Task: estimate the PBEsol on HSE06 geometries result for a substitutional In impurity at the Al site in corundum (alumina) (charge -1, spin 1/2, about C3 symmetry, nucleus: O with 3 Al at 1.82 to 1.93 Å and 1 In at 2.34 Å, 2.34 Å from the atom with the most spin, mean of 3 alike) (remark: this charge is never the stable one).
Answer: isotropic part of the ¹⁷O hyperfine tensor -36.1 MHz, ¹⁷O dipolar hyperfine coupling T (A∥ = a_iso + 2T) -3.19 MHz, oxygen-17 quadrupole coupling constant (QCC) 2.21 MHz and net unpaired spin inside the atomic Voronoi polyhedron 0.026 electrons

Task: estimate the ωB97X-D3(BJ) result for gaseous Li(O2CH)⁺ (doublet, rearranged, cation of: (formato)lithium).
Answer: minimum Li-O distance 1.781 Å

Task: estimate the DFT (r2SCAN) result for interstitial molecular O2 in amorphous InGaZnO4 (remark: a learned potential made the glass; not checked against measurements, and a related check on crystals missed).
Answer: standard deviation over sites beside voids of the effective correlation energy U 0.45 eV

Task: estimate the DD-RSH-CAM result for C on S's site in 2H-MoS2 (P63/mmc).
Answer: (0/-1) thermodynamic transition level above the valence band edge 0.71 eV and (0/-1) thermodynamic transition level below the conduction band edge 0.76 eV